{"compound": "BaCaSbH", "space_group": "P63mc", "method": "LAK", "formation energy per atom [eV/atom]": -0.91}
{"compound": "Al2Fe5Si", "space_group": "Fmmm", "method": "DFT (PBEsol)", "formation energy per atom [eV/atom]": -0.41}